First-principles data

compound, space group, case, theory, "distance from the Rh atom to its nearest neighbour, As (charge +2) [Å]", displacement of the Rh atom from the lattice site (charge +2) [Å], "distance from the Rh atom to its nearest neighbour, As (charge +1) [Å]", displacement of the Rh atom from the lattice site (charge +1) [Å], "distance from the Rh atom to its nearest neighbour, As (charge 0) [Å]", displacement of the Rh atom from the lattice site (charge 0) [Å]
CuAu-ordered GaAlAs2, P-4m2, "Rh on Al's site, an ordered alloy", DD-RSH-CAM, 2.34, 0.08, 2.37, 0.04, 2.40, 0.00